With r²SCAN, we obtain for an O atom (bonded to 2 In and 2 Zn; 2.89 Å from the defect) at interstitial H (charge +1; as a hydroxyl; nearest metals Zn at 2.4 Å, In at 2.6 Å, Ga at 2.6 Å, In at 2.8 Å and In at 2.9 Å) in amorphous InGaZnO₄ cooled from the melt at 270 K/ps (remark: such values missed their lab check; a learned potential made the glass) a quadrupole coupling C_Q of ¹⁷O of -2.02 MHz and a field-gradient asymmetry η of 0.76.